First-principles data

formula, space group, theory, electronic DOS at the Fermi energy [per eV per atom]
La4O3N, No. 65, DFT (r2SCAN), 0.38